Simulation summary

1. La3Pt4Al7 (C2/m): r2SCAN interband ε2 (3 eV) 11, interband ε2 (5 eV) 8.3